{"formula": "rutile SnO2", "sg": "P42/mnm", "case": "Al on Sn's site, charge 0, spin 1/2, about C2v symmetry, nucleus: Sn with 6 O at 2.06 to 2.09 Å, 4.14 Å from the atom with the most spin, mean of 4 alike", "xc": "r²SCAN on HSE06 geometries", "remark": "the isotropic part lacks core polarization", "isotropic ¹¹⁹Sn hyperfine coupling constant A_iso [MHz]": 24.9, "anisotropic ¹¹⁹Sn hyperfine coupling constant b (A∥ = a + 2b) [MHz]": -0.47}